DFT results

(0001)-oriented β-Si3N4 with 6.0 NH2 and 6.0 NH surface species per nm², loss peak (mostly the bend of NH bonded to two Si) in the infrared difference spectrum (after less before, reacting groups only, field normal to the surface, 20 cm-1 line width) of the step N-H* + HfBr4 → N-HfBr3* + HBr, supercell cross-section 1.5 nm²; r2SCAN+rVV10 (remark: such values missed their lab check in r2SCAN+rVV10; the product may have lower forms); harmonic wavenumber: 1230 cm-1
hydroxylated α-cristobalite SiO2(101) (single silanols, 4.9 OH/nm²), band of the bend of OH bonded to Si (mixed with the Si-O stretch of OH bonded to Si; motion of the slab's own bonds; 2 modes per cell) at the reacting site before the step O-H* + HfBr4 → O-HfBr3* + HBr, supercell cross-section 1.6 nm²; PBEsol (remark: such values missed their lab check in r2SCAN+rVV10); harmonic wavenumber (intensity-weighted mean): 992 cm-1
Si(100)-(2×1):H,NH2 (one of each per dimer, NH2 at the same end of every dimer in a row), band of the Si-N stretch of NH2 bonded to Si (3 modes per cell) at the reacting site before the step N-H* + SiMe3(NMe2) → N-SiMe3* + HNMe2, supercell cross-section 1.2 nm²; rev-vdW-DF2; harmonic wavenumber (intensity-weighted mean): 784 cm-1
Ru(0001)-(2×2)-O (hcp hollow, 1/4 ML), band of the antisymmetric deformation of CH3 bonded to three Ru (the lower in wavenumber of 2 such; one mode per cell) at the reacting site after the step AlMe3 → AlMe2* + Me*, supercell cross-section 1.0 nm²; rev-vdW-DF2 (remark: such values missed their lab check in r2SCAN+rVV10; the product may have lower forms); harmonic wavenumber: 1230 cm-1
(-111) facet of monoclinic HfO2 hydroxylated to 2.3 terminal and 2.3 bridging OH sites per nm², band of the antisymmetric C-H stretch of CH2 bonded to C and Si (mixed with the antisymmetric C-H stretch of CH2 bonded to two C; one mode per cell) at the reacting site after the step O-H* + Si(nPr)Cl3 → O-Si(nPr)Cl2* + HCl, supercell cross-section 1.3 nm²; PBEsol (remark: such values missed their lab check in r2SCAN+rVV10; the product may have lower forms); harmonic wavenumber: 2995 cm-1
hydroxylated α-Al2O3(0001) (15.3 bridging OH/nm²), loss peak (mostly the O-H stretch of hydrogen-bonded OH bonded to two Al) in the infrared difference spectrum (after less before, reacting groups only, field normal to the surface, 20 cm-1 line width) of the step O-SiMe3* + TiCl4 → O-TiCl3* + SiMe3Cl (earlier: SiMe3(NMe2) binds at O-H and loses NMe2 as HNMe2), supercell cross-section 1.4 nm²; r2SCAN+rVV10 (remark: such values missed their lab check in r2SCAN+rVV10; the product may have lower forms); harmonic wavenumber: 3861 cm-1
bare molybdenum (110) substrate, band of the antisymmetric C-H stretch of CH3 bonded to three Mo (the lower in wavenumber of 2 such; one mode per cell) at the reacting site before the step Me* + H* → CH4 (earlier: CH4 dissociates at a bond to H), supercell cross-section 1.1 nm²; PBEsol (remark: such values missed their lab check in r2SCAN+rVV10); harmonic wavenumber: 2669 cm-1
GaAs, complex formed by boron incorporated on the gallium sublattice and tin incorporated on the gallium sublattice (B_Ga–Sn_Ga), charge +1, Cs symmetry, local vibrational mode: the 2nd highest of 3; RPBE at r2SCAN's lattice; harmonic wavenumber (64-site cell, one k-point): 530 cm-1